r²SCAN+rVV10 gives a-Ta0.56W0.25Ge0.19O2.53 (remark: a learned potential made the glass; this method failed its lab check; its conductivities tend to be low) a 100 K thermal conductivity by the Allen-Feldman (AF) method of 0.314 W m-1 K-1, a 150 K thermal conductivity by the Allen-Feldman (AF) method of 0.413 W m-1 K-1, a 200 K thermal conductivity by the Allen-Feldman (AF) method of 0.482 W m-1 K-1, a 250 K thermal conductivity by the Allen-Feldman (AF) method of 0.533 W m-1 K-1, a 400 K thermal conductivity by the Allen-Feldman (AF) method of 0.626 W m-1 K-1 and a 500 K thermal conductivity by the Allen-Feldman (AF) method of 0.658 W m-1 K-1.

r²SCAN+rVV10 gives amorphous Hf74Si26 oxynitride with 11% N (remark: a learned potential made the glass; this method failed its lab check; its conductivities tend to be low) a 100 K thermal conductivity by the Allen-Feldman (AF) method of 0.342 W m-1 K-1, a 150 K thermal conductivity by the Allen-Feldman (AF) method of 0.464 W m-1 K-1, a 200 K thermal conductivity by the Allen-Feldman (AF) method of 0.559 W m-1 K-1, a 250 K thermal conductivity by the Allen-Feldman (AF) method of 0.630 W m-1 K-1, a 400 K thermal conductivity by the Allen-Feldman (AF) method of 0.752 W m-1 K-1 and a 500 K thermal conductivity by the Allen-Feldman (AF) method of 0.792 W m-1 K-1.

r²SCAN+rVV10 gives a-HfAlOxNy (Hf:Al = 57:43, O:N = 50:50) (remark: a learned potential made the glass; this method failed its lab check; its conductivities tend to be low) a 600 K thermal conductivity by the Allen-Feldman (AF) method of 0.949 W m-1 K-1.

r²SCAN+rVV10 gives a-SiAlOxNy (Si:Al = 70:30, O:N = 74:26) (remark: a learned potential made the glass; this method failed its lab check; its conductivities tend to be low) a 600 K thermal conductivity by the Allen-Feldman (AF) method of 1.35 W m-1 K-1.

r²SCAN+rVV10 predicts that a-Si0.46Mg0.22Al0.17Zr0.15O1.695 (remark: a learned potential made the glass; this method failed its lab check; its conductivities tend to be low) has a 600 K thermal conductivity by the Allen-Feldman (AF) method of 1.10 W m-1 K-1.

r²SCAN+rVV10 gives amorphous C89Si11 at 3.115 g/cm³ (remark: a learned potential made the glass; this method failed its lab check; its conductivities tend to be low) a 600 K thermal conductivity by the Allen-Feldman (AF) method of 2.46 W m-1 K-1.

r²SCAN+rVV10 predicts that a-Sb0.29Se0.71 (remark: a learned potential made the glass; this method failed its lab check; its conductivities tend to be low) has a 100 K thermal conductivity by the Allen-Feldman (AF) method of 0.138 W m-1 K-1, a 150 K thermal conductivity by the Allen-Feldman (AF) method of 0.146 W m-1 K-1, a 200 K thermal conductivity by the Allen-Feldman (AF) method of 0.149 W m-1 K-1, a 250 K thermal conductivity by the Allen-Feldman (AF) method of 0.151 W m-1 K-1, a 400 K thermal conductivity by the Allen-Feldman (AF) method of 0.152 W m-1 K-1 and a 500 K thermal conductivity by the Allen-Feldman (AF) method of 0.153 W m-1 K-1.

r²SCAN+rVV10 gives a-In0.13Ge0.47Te0.4 (remark: a learned potential made the glass; this method failed its lab check; its conductivities tend to be low) a 100 K thermal conductivity by the Allen-Feldman (AF) method of 0.157 W m-1 K-1, a 150 K thermal conductivity by the Allen-Feldman (AF) method of 0.166 W m-1 K-1, a 200 K thermal conductivity by the Allen-Feldman (AF) method of 0.169 W m-1 K-1, a 250 K thermal conductivity by the Allen-Feldman (AF) method of 0.171 W m-1 K-1, a 400 K thermal conductivity by the Allen-Feldman (AF) method of 0.173 W m-1 K-1 and a 500 K thermal conductivity by the Allen-Feldman (AF) method of 0.174 W m-1 K-1.

r²SCAN+rVV10 predicts that a-Sb0.15Se0.85 (remark: a learned potential made the glass; this method failed its lab check; its conductivities tend to be low) has a 100 K thermal conductivity by the Allen-Feldman (AF) method of 0.125 W m-1 K-1, a 150 K thermal conductivity by the Allen-Feldman (AF) method of 0.131 W m-1 K-1, a 200 K thermal conductivity by the Allen-Feldman (AF) method of 0.133 W m-1 K-1, a 250 K thermal conductivity by the Allen-Feldman (AF) method of 0.134 W m-1 K-1, a 400 K thermal conductivity by the Allen-Feldman (AF) method of 0.135 W m-1 K-1 and a 500 K thermal conductivity by the Allen-Feldman (AF) method of 0.135 W m-1 K-1.

r²SCAN+rVV10 gives amorphous Al65Ti19Hf16 oxide (remark: a learned potential made the glass; this method failed its lab check; its conductivities tend to be low) a 600 K thermal conductivity by the Allen-Feldman (AF) method of 1.43 W m-1 K-1.

r²SCAN+rVV10 predicts that amorphous Sn59Al22W19 oxide (remark: a learned potential made the glass; this method failed its lab check; its conductivities tend to be low) has a 600 K thermal conductivity by the Allen-Feldman (AF) method of 0.831 W m-1 K-1.

r²SCAN+rVV10 predicts that a-Al0.61Nb0.39O1.89 (remark: a learned potential made the glass; this method failed its lab check; its conductivities tend to be low) has a 600 K thermal conductivity by the Allen-Feldman (AF) method of 1.26 W m-1 K-1.

r²SCAN+rVV10 gives a-As0.28Se0.72 (remark: a learned potential made the glass; this method failed its lab check; its conductivities tend to be low) a 100 K thermal conductivity by the Allen-Feldman (AF) method of 0.127 W m-1 K-1, a 150 K thermal conductivity by the Allen-Feldman (AF) method of 0.135 W m-1 K-1, a 200 K thermal conductivity by the Allen-Feldman (AF) method of 0.138 W m-1 K-1, a 250 K thermal conductivity by the Allen-Feldman (AF) method of 0.140 W m-1 K-1, a 400 K thermal conductivity by the Allen-Feldman (AF) method of 0.142 W m-1 K-1 and a 500 K thermal conductivity by the Allen-Feldman (AF) method of 0.142 W m-1 K-1.

r²SCAN+rVV10 gives amorphous Ag6Te87Se7 (remark: a learned potential made the glass; this method failed its lab check; its conductivities tend to be low) a 600 K thermal conductivity by the Allen-Feldman (AF) method of 0.155 W m-1 K-1.

r²SCAN+rVV10 predicts that amorphous Si80Mg20 oxide (remark: a learned potential made the glass; this method failed its lab check; its conductivities tend to be low) has a 100 K thermal conductivity by the Allen-Feldman (AF) method of 0.464 W m-1 K-1, a 150 K thermal conductivity by the Allen-Feldman (AF) method of 0.652 W m-1 K-1, a 200 K thermal conductivity by the Allen-Feldman (AF) method of 0.781 W m-1 K-1, a 250 K thermal conductivity by the Allen-Feldman (AF) method of 0.874 W m-1 K-1, a 400 K thermal conductivity by the Allen-Feldman (AF) method of 1.04 W m-1 K-1 and a 500 K thermal conductivity by the Allen-Feldman (AF) method of 1.09 W m-1 K-1.

r²SCAN+rVV10 predicts that amorphous Ga74Sn26 oxide (remark: a learned potential made the glass; this method failed its lab check; its conductivities tend to be low) has a 600 K thermal conductivity by the Allen-Feldman (AF) method of 1.02 W m-1 K-1.

r²SCAN+rVV10 gives a-Si–C (73 at.% Si and 27 at.% C, 2.321 g/cm3) (remark: a learned potential made the glass; this method failed its lab check; its conductivities tend to be low) a 600 K thermal conductivity by the Allen-Feldman (AF) method of 0.813 W m-1 K-1.

r²SCAN+rVV10 predicts that a-Al0.75Ge0.2Zr0.05O1.625 (remark: a learned potential made the glass; this method failed its lab check; its conductivities tend to be low) has a 600 K thermal conductivity by the Allen-Feldman (AF) method of 1.45 W m-1 K-1.

r²SCAN+rVV10 gives a-Zn0.66Hf0.17Sn0.17O1.34 (remark: a learned potential made the glass; this method failed its lab check; its conductivities tend to be low) a 600 K thermal conductivity by the Allen-Feldman (AF) method of 0.924 W m-1 K-1.

r²SCAN+rVV10 predicts that amorphous Ta65Al27Hf8 oxide (remark: a learned potential made the glass; this method failed its lab check; its conductivities tend to be low) has a 600 K thermal conductivity by the Allen-Feldman (AF) method of 0.825 W m-1 K-1.

r²SCAN+rVV10 predicts that a-Al0.64Si0.29Mg0.07O1.61 (remark: a learned potential made the glass; this method failed its lab check; its conductivities tend to be low) has a 600 K thermal conductivity by the Allen-Feldman (AF) method of 1.51 W m-1 K-1.

r²SCAN+rVV10 gives amorphous As31Ge7Se62 (remark: a learned potential made the glass; this method failed its lab check; its conductivities tend to be low) a 100 K thermal conductivity by the Allen-Feldman (AF) method of 0.128 W m-1 K-1, a 150 K thermal conductivity by the Allen-Feldman (AF) method of 0.137 W m-1 K-1, a 200 K thermal conductivity by the Allen-Feldman (AF) method of 0.141 W m-1 K-1, a 250 K thermal conductivity by the Allen-Feldman (AF) method of 0.143 W m-1 K-1, a 400 K thermal conductivity by the Allen-Feldman (AF) method of 0.145 W m-1 K-1 and a 500 K thermal conductivity by the Allen-Feldman (AF) method of 0.146 W m-1 K-1.

r²SCAN+rVV10 gives a-Ge0.11Se0.89 (remark: a learned potential made the glass; this method failed its lab check; its conductivities tend to be low) a 100 K thermal conductivity by the Allen-Feldman (AF) method of 0.119 W m-1 K-1, a 150 K thermal conductivity by the Allen-Feldman (AF) method of 0.124 W m-1 K-1, a 200 K thermal conductivity by the Allen-Feldman (AF) method of 0.127 W m-1 K-1, a 250 K thermal conductivity by the Allen-Feldman (AF) method of 0.128 W m-1 K-1, a 400 K thermal conductivity by the Allen-Feldman (AF) method of 0.129 W m-1 K-1 and a 500 K thermal conductivity by the Allen-Feldman (AF) method of 0.130 W m-1 K-1.

r²SCAN+rVV10 predicts that amorphous silicon-carbon (90 at.% Si and 10 at.% C, 2.368 g/cm3) (remark: a learned potential made the glass; this method failed its lab check; its conductivities tend to be low) has a 600 K thermal conductivity by the Allen-Feldman (AF) method of 0.859 W m-1 K-1.